Cl atom loss from gaseous Hf(CF3)Cl3 to form Hf(CF3)Cl2 | B2GP-PLYP-D3(BJ)//ωB97X-D3(BJ) (remark: not checked against measurements) | bond dissociation energy at 0 K 5.44 eV
the gas-phase dissociation Ru(CO)2(NH3) → Ru(CO)(NH3) + CO | ωB97M-V//ωB97X-D3(BJ) (remark: not checked against measurements; unsure, as CCSD(T) disagrees) | bond dissociation energy at 0 K 1.72 eV
gas-phase dissociation HfMe(NMe2) → HfMe + NMe2 | CCSD(T)//ωB97X-D3(BJ) (remark: not checked against measurements; the spin-orbit correction may lower a closed shell slightly too much) | bond dissociation energy at 0 K 4.10 eV
the gas-phase dissociation RhO(OH)2 → Rh(OH)2 + O | CCSD(T)//ωB97X-D3(BJ) (remark: not checked against measurements; some of this molecule's thresholds have a large triples correction) | bond dissociation energy at 0 K 4.07 eV
gas-phase dissociation SiCl2(SMe2) → SiCl2 + Me2S | PBE0-D3(BJ)//ωB97X-D3(BJ) (remark: not checked against measurements) | bond dissociation energy at 0 K 0.88 eV
Cl atom loss from gaseous HfCl(NH2)2 to form Hf(NH2)2 | B2GP-PLYP-D3(BJ)//ωB97X-D3(BJ) (remark: not checked against measurements; the spin-orbit correction may lower a closed shell slightly too much) | bond dissociation energy at 0 K 5.21 eV
gas-phase dissociation Hf(MeCp)2(OMe) → Hf(MeCp)(OMe) + MeCp | PBE0-D3(BJ)//ωB97X-D3(BJ) (remark: not checked against measurements) | bond dissociation energy at 0 K 4.35 eV
O atom loss from gaseous MoO2Cl to form MoOCl | r2SCAN-D4//ωB97X-D3(BJ) (remark: not checked against measurements) | bond dissociation energy at 0 K 6.47 eV
gas-phase dissociation TiCl3(OEt) → TiCl3 + OEt | PBE0-D3(BJ)//ωB97X-D3(BJ) (remark: not checked against measurements; a structure keeps a stray imaginary mode) | bond dissociation energy at 0 K 3.89 eV
gas-phase dissociation Cu(NMe2) → Cu + NMe2 | B2GP-PLYP-D3(BJ)//ωB97X-D3(BJ) (remark: not checked against measurements) | bond dissociation energy at 0 K 1.93 eV
gas-phase dissociation SiMe(OMe)3 → Si(OMe)3 + CH3 | B2GP-PLYP-D3(BJ)//ωB97X-D3(BJ) (remark: not checked against measurements) | bond dissociation energy at 0 K 4.05 eV
gas-phase dissociation MoO2Cl2(NHMe2) → MoOCl2(NHMe2) + O | ωB97M-V//ωB97X-D3(BJ) (remark: not checked against measurements; a ground state's spin is unsure) | bond dissociation energy at 0 K 5.30 eV
the gas-phase dissociation CCl3I → CCl2I + Cl | ωB97M-V//ωB97X-D3(BJ) (remark: not checked against measurements) | bond dissociation energy at 0 K 2.90 eV
CO2 + CH3 dissociation channel of the isolated OAc molecule, parent molecule: the neutral radical of the acetato ligand | CCSD(T)//ωB97X-D3(BJ) (remark: not checked against measurements) | bond dissociation energy at 0 K -0.68 eV
gas-phase dissociation GeMe2(NMe2) → GeMe2 + NMe2 | PBE0-D3(BJ)//ωB97X-D3(BJ) (remark: not checked against measurements; a structure keeps a stray imaginary mode) | bond dissociation energy at 0 K 2.03 eV
SiF(NH2) + NH2 dissociation channel of the isolated SiF(NH2)2 molecule | B2GP-PLYP-D3(BJ)//ωB97X-D3(BJ) (remark: not checked against measurements) | bond dissociation energy at 0 K 2.51 eV